With DFT (r2SCAN), we obtain for CuAl$_{2}$ (θ phase) (211) twin boundary with Mn on Cu sites (substitutional at the most open Cu site, one solute per 0.74 nm²) (remark: not checked against measurements) a segregation energy from a substitutional site in bulk CuAl2 (negative if bound) of -0.23 eV.

With RPBE, we obtain for Si substituting for Al at the coincidence interface of Al-terminated θ-CuAl2(001) with O-terminated α-quartz SiO2(0001) (area per solute 1.08 nm², supercell with 3:5 surface cells, rotation angle 15°, in-plane strains in SiO$_{2}$ of 3.5% and -0.4%) (remark: not checked against measurements; an idealized interface, with no sites tried inside the SiO2; the partner has distorted) a segregation energy from a substitutional site in bulk CuAl2 (negative if bound) (most stable site) of -0.43 eV.

With DFT (r2SCAN), we obtain for Cl substituting for Al at the metastable form of the coincidence interface of Al-terminated θ-CuAl2(001) with Ta-terminated WC-type TaN(0001) (area per solute 1.08 nm², supercell with 3:15 surface cells, rotation angle 15°, in-plane strains in TaN of 0.1% and -3.7%) (remark: not checked against measurements; an idealized interface, with no sites tried inside the TaN; the clean interface may be only metastable) a segregation energy from a substitutional site in bulk CuAl2 (negative if bound) (most stable site) of -0.71 eV.

Calculations on Cl substituting for Al at the coincidence interface of Al-terminated θ-CuAl2(001) with TiN(001) (area per solute 0.72 nm², supercell with 1:4 surface cells, rotation angle 0°, in-plane strains in TiN of 0.3% and 0.3%) with RPBE (remark: not checked against measurements; an idealized interface, with no sites tried inside the TiN; the solute relaxes over 1 Å off that site) yield a segregation energy from a substitutional site in bulk CuAl2 (negative if bound) (most stable site) of -0.72 eV.

Calculations on Cu substituting for Al at the coincidence interface of Al-terminated θ-CuAl2(001) with two sheets of graphene (substituting for Al 1.8 Å from the interface plane, one antisite atom per 1.08 nm², matched at 3:20 surface cells, rotated by 15°, graphene strained by 3.5% and -0.4%) with r²SCAN+rVV10 (remark: not checked against measurements; an idealized interface, with no sites tried inside the graphene) yield a segregation energy from a substitutional site in bulk CuAl2 (negative if bound) of -0.08 eV.